r2SCAN gives Ni3Rh13 (Amm2) a shear modulus of 97 GPa and a Young's modulus of 257 GPa.

r²SCAN+U gives Zn2VO4 (Imma) a shear modulus of 63 GPa and a Young's modulus of 168 GPa.

r2SCAN predicts that ZrMn6Ge6 (P6/mmm) has a shear modulus of 103 GPa and a Young's modulus of 250 GPa.

r2SCAN predicts that Ba4OF6 (P4_2/nmc) has a shear modulus of 21 GPa and a Young's modulus of 55 GPa.

r2SCAN predicts that SrCu2S2 (P-3m1) has a shear modulus of 30 GPa and a Young's modulus of 80 GPa.

r2SCAN gives Ga2GeSe (I-42d) a shear modulus of 36 GPa and a Young's modulus of 89 GPa.

r²SCAN+rVV10 gives huntite-type neodymium gallium borate a shear modulus of 65 GPa and a Young's modulus of 175 GPa.

r2SCAN gives YMgCo2Ni2 (Imm2) a shear modulus of 49 GPa and a Young's modulus of 129 GPa.

r2SCAN predicts that Ca2RuIrO6 (P2_1/c) has a shear modulus of 79 GPa and a Young's modulus of 209 GPa.

r²SCAN+U gives orthorhombic perovskite ScVO3 a shear modulus of 82 GPa and a Young's modulus of 217 GPa.

r2SCAN gives Li2GeTe3 (Cc) a shear modulus of 9 GPa and a Young's modulus of 25 GPa.

r2SCAN gives copper metavanadate (P-1) a shear modulus of 30 GPa and a Young's modulus of 72 GPa.

r2SCAN predicts that NaMgAs (F-43m) has a shear modulus of 30 GPa and a Young's modulus of 74 GPa.

r2SCAN gives Zr3RuO (Cmcm) a shear modulus of 73.9 GPa and a Young's modulus of 193 GPa.

r2SCAN predicts that Ni3Ir8 (C2/m) has a shear modulus of 170 GPa and a Young's modulus of 435 GPa.

r2SCAN gives antifluorite magnesium germanide (Fm-3m) a shear modulus of 50 GPa and a Young's modulus of 115 GPa. In the lab, Mg2Ge (Fm-3m) shows a shear modulus of 46.8 GPa (Voigt average from measured stiffnesses).

r²SCAN+rVV10 gives AgCdAlTe3 (Cm) a shear modulus of 15 GPa and a Young's modulus of 40 GPa.

r²SCAN+rVV10 predicts that ScRuGe (P-62m) has a shear modulus of 93 GPa and a Young's modulus of 234 GPa.

r²SCAN+rVV10 gives NaGdCl4 (P-1) a shear modulus of 13 GPa and a Young's modulus of 34 GPa.

r2SCAN gives CaBi2O5 (Pbca) a shear modulus of 40 GPa and a Young's modulus of 104 GPa.

r2SCAN predicts that tin tetraborate (Pmn2_1) has a shear modulus of 126 GPa and a Young's modulus of 293 GPa.

r2SCAN gives Sr2PtAgSn2 (Pmc2_1) a shear modulus of 28 GPa and a Young's modulus of 73 GPa.

r2SCAN gives Pd7Se2 (P21/c) a shear modulus of 33 GPa and a Young's modulus of 92 GPa.

r2SCAN gives LiCdCl3 (P2_1/m) a shear modulus of 9 GPa and a Young's modulus of 24 GPa.

r2SCAN predicts that AgMgGaSe3 (Cc) has a shear modulus of 18 GPa and a Young's modulus of 47 GPa.

r2SCAN predicts that Sr2TeCl2 (P-3m1) has a shear modulus of 18 GPa and a Young's modulus of 45 GPa.

r²SCAN+rVV10 predicts that LuAs3O9 (Cc) has a shear modulus of 22 GPa and a Young's modulus of 55 GPa.

r2SCAN gives CaAg4Ga2 (P4_2/mnm) a shear modulus of 26 GPa and a Young's modulus of 71 GPa.

r2SCAN predicts that Zr3P (Cmcm) has a shear modulus of 55.9 GPa and a Young's modulus of 146 GPa.

r2SCAN gives ZnInGaS4 (I-4) a shear modulus of 25 GPa and a Young's modulus of 62 GPa.

r²SCAN+rVV10 gives actinium oxyfluoride (F-43m) a shear modulus of 51 GPa and a Young's modulus of 134 GPa.

r2SCAN gives Hf2CSb (P63/mmc) a shear modulus of 62 GPa and a Young's modulus of 165 GPa.